Computed values

Within HSE06, the CaTi2O4-type MgCr2O4(001) surface (top layer O, then Cr, from the bulk band edges) is found to have an electron affinity (EA) of 2.37 eV.
Within r2SCAN, the In2 O7 Ti2(111) surface (space group C2/m) (top layer O, then O and In, from the bulk band edges) is found to have an electron affinity (EA) of 3.40 eV.
Within HSE06, the F12 Ta2 V1(010) surface (space group P-1) (top layer a half layer of F, then Ta, a half layer of F and V, from the bulk band edges) is found to have an electron affinity (EA) of 3.76 eV.
Within HSE06, the (101) surface of MgIn2SnAs4 (space group I-42m) (ending in half a plane of Mg over As, from the bulk band edges) is found to have an electron affinity (EA) of 4.24 eV.
Within HSE06, the C6H8ClCuN2(100) surface (space group C2/c) (top layer 2 H, then H, from the bulk band edges) is found to have an electron affinity (EA) of 2.00 eV.
Within r2SCAN, the eulytite-type Bi4Ge3O12(100) surface (top layer a half layer of Bi, then O (out of GeO4), a half layer of O, a half layer of Ge, 2 O, a half layer of O, 2 Bi, GeO3 (out of GeO4), a half layer of Bi and 2 O, from the bulk band edges) is found to have an electron affinity (EA) of 1.73 eV.
Within HSE06, the (100) surface of BiAl2S4 (space group P4/nnc) (ending in 2 S over BiAl2, from the bulk band edges) is found to have an electron affinity (EA) of 3.80 eV.
the Ba1 Fe2 O14 P4(001) surface (space group P-1) (top layer a half layer of Ba, then O, from the bulk band edges) was studied in r2SCAN+U, where its electron affinity (EA) equals 4.99 eV.